DFT results

VCu3 [Fm-3m] by GGA-PBEsol -> E_f 0.1 eV atom⁻¹